First-principles data

1. Sn5S7Se3 (P3m1), 20% unlike-species pairs, P3m1 ordering: LDA (remark: doubtful: it includes the strain energy of another functional's geometry) energy per atom referenced to the P3m1-ordered phase with 30% unlike pairs 0.143 meV/atom